First-principles data

We ran LAK on r2SCAN geometries on P63mc 4H-SiC with 0.781% substitution of C by In (3.8×10²⁰ cm⁻³) (periodic array of neutral dopants, site beside 4 Si (hexagonal), at the undoped r2SCAN lattice, site symmetry 3m, no spin-orbit coupling) (remark: not checked against measurements; another form is close in energy, and other methods may prefer it) and found that its computed average majority-spin In p-level energy in the gap above the valence-band edge is 1.25 eV, its computed majority-spin In p in-gap band minimum relative to the VBM is 1.11 eV, its computed upper band edge of the in-gap In p level (majority spin) above the VB edge is 1.52 eV, its filling fraction of the majority-spin In p impurity level within the gap is 100 % and its on-site In contribution to the majority-channel In p state in the forbidden gap is 32 %.